At the DFT (r2SCAN) level, TaV2C2 (space group R3m) (no spin) shows a density of 9.21 g/cm³, a cohesive energy of 7.06 eV/atom and a states at Fermi level of 0.507 per eV per atom.
According to r2SCAN+rVV10, Cs2ZnSe2 (space group Ibam) has a density of 4.65 g/cm³, an energy above competing phases of -65 meV/atom and a cohesive energy of 2.99 eV/atom.
At the r2SCAN+rVV10 level, ScZr4Te8 (space group R-3m) shows a density of 6.25 g/cm³, an energy above competing phases of 23 meV/atom, a cohesive energy of 4.83 eV/atom and a states at Fermi level of 0.47 per eV per atom.
According to DFT (r2SCAN), CaPtSb (space group Pnma) has a density of 8.85 g/cm³, an energy above competing phases of -77 meV/atom, a cohesive energy of 4.52 eV/atom and a states at Fermi level of 0.42 per eV per atom.
According to r2SCAN+rVV10, Ag1 Cd1 Cu1 Ge1 Se4 (space group No. 82) has a density of 5.75 g/cm³, an energy above competing phases of 13 meV/atom and a cohesive energy of 3.31 eV/atom.
According to DFT (r2SCAN), Ag6 Sn1 Zn1 (space group No. 25) has a density of 9.78 g/cm³, an energy above competing phases of 35 meV/atom, a cohesive energy of 2.72 eV/atom and a states at Fermi level of 0.31 per eV per atom.
According to r2SCAN+rVV10, O4 Th1 Ti1 (space group No. 141) has a density of 6.43 g/cm³, an energy above competing phases of 57 meV/atom and a cohesive energy of 7.53 eV/atom.
According to r2SCAN+rVV10, ordered Mg0.2Cd0.8S (space group No. 82) has a density of 4.31 g/cm³, an energy above competing phases of 13 meV/atom and a cohesive energy of 3.20 eV/atom.
At the DFT (r2SCAN) level, MnTi2O4 (space group Pnnm) shows a density of 4.56 g/cm³, an energy above competing phases of 32 meV/atom and a cohesive energy of 6.25 eV/atom. In experiments on MnTi2O4 (spinel, Fd-3m), the density is 4.48 g/cm³ (X-ray density).
At the r2SCAN+U+rVV10 level, Au2 O4 Zn1 (space group No. 141) shows a density of 9.00 g/cm³ and an energy above competing phases of 112 meV/atom.
According to DFT (r2SCAN), Co1 Ni1 (space group No. 166) has a density of 9.22 g/cm³, an energy above competing phases of 40 meV/atom, a cohesive energy of 4.67 eV/atom and a states at Fermi level of 1.00 per eV per atom.
At the r2SCAN+rVV10 level, Ag6 Mg1 S4 (space group No. 137) shows a density of 5.86 g/cm³, an energy above competing phases of 60 meV/atom and a cohesive energy of 3.34 eV/atom.
At the DFT (PBEsol) level, Cs1 Ga1 Se3 (space group No. 14) shows a density of 4.62 g/cm³ and an energy above competing phases of 15 meV/atom.
At the DFT (PBEsol) level, Cu1 Pr3 Si3 (space group No. 44) shows a density of 6.08 g/cm³, an energy above competing phases of 17 meV/atom and a states at Fermi level of 0.89 per eV per atom.
At the DFT (r2SCAN) level, As2 Ga2 Sr1 (space group No. 194) shows a density of 5.13 g/cm³, an energy above competing phases of 13 meV/atom and a cohesive energy of 3.42 eV/atom. In experiments on As2 Ga2 Sr1 (monoclinic, P2/m), the density is 5.175 g/cm³ (200 K, X-ray density).
At the DFT (r2SCAN) level, Ga6 Mn5 (space group No. 12) shows a density of 6.96 g/cm³, an energy above competing phases of 40 meV/atom, a cohesive energy of 3.20 eV/atom and a states at Fermi level of 0.47 per eV per atom.
According to DFT (r2SCAN), Ag1 Si1 Sm1 (space group No. 189) has a density of 7.57 g/cm³, an energy above competing phases of -18 meV/atom and a states at Fermi level of 0.13 per eV per atom.
According to r2SCAN+rVV10, kesterite-type Cu2ZnGeTe4 has a density of 6.02 g/cm³, an energy above competing phases of 11 meV/atom, a cohesive energy of 3.21 eV/atom and a states at Fermi level of 0.01 per eV per atom. As measured, Cu2ZnGeTe4 (stannite, I-42m) has a density of 6.067 g/cm³ (300 K, X-ray).
At the DFT (r2SCAN) level, Ba1 Be1 F1 O4 P1 (space group No. 9) shows a density of 4.34 g/cm³, an energy above competing phases of -19 meV/atom and a cohesive energy of 5.86 eV/atom. In the lab, Ba1 Be1 F1 O4 P1 (babefphite, P1) shows a density of 4.31 g/cm³ (measured specific gravity, natural mineral).
At the DFT (r2SCAN) level, Fe6 Ge6 Mg1 (space group No. 191) shows a density of 7.34 g/cm³, an energy above competing phases of 25 meV/atom, a cohesive energy of 4.14 eV/atom and a states at Fermi level of 0.25 per eV per atom. As measured, Fe6 Ge6 Mg1 (P6/mmm) has a density of 7.3 g/cm³.
According to DFT (r2SCAN), Re1 U2 (space group No. 12) has a density of 19.80 g/cm³, an energy above competing phases of -22 meV/atom, a cohesive energy of 6.20 eV/atom and a states at Fermi level of 1.25 per eV per atom.
At the r2SCAN+rVV10 level, Au2 Ba1 Sb2 (space group No. 11) shows a density of 9.80 g/cm³, an energy above competing phases of -15 meV/atom, a cohesive energy of 3.76 eV/atom and a states at Fermi level of 0.37 per eV per atom.
According to DFT (r2SCAN), Ba3 Ge5 (space group No. 63) has a density of 5.51 g/cm³, an energy above competing phases of 13 meV/atom, a cohesive energy of 3.83 eV/atom and a states at Fermi level of 0.44 per eV per atom.
According to DFT (r2SCAN), Cl1 Ge1 (space group No. 166) has a density of 3.07 g/cm³, an energy above competing phases of 42 meV/atom and a cohesive energy of 3.23 eV/atom.